First-principles data

| formula | system | method | remark | result |
|---|---|---|---|---|
| Zn at the Σ3 (110) twist grain boundary in bcc Mo | substituting on the most open Mo site, one solute atom per 0.84 nm² | r2SCAN meta-GGA | this method missed its lab check | ΔE_seg (bulk Mo substitutional reference, negative = exothermic segregation) 0.08 eV |
| aluminum at the coincidence-lattice interface between the (110) face of Mo and the (001) face of TiN | solute coverage 1 atom per 0.84 nm², 12:10 coincidence cell, 26.2° rotation, TiN strained -1.9% and -4.1% | r2SCAN meta-GGA | not checked against measurements; an idealized interface, with no sites tried inside the TiN | min E_seg vs. substitutional solute in bulk Mo (E_seg < 0: segregation favored) -0.03 eV |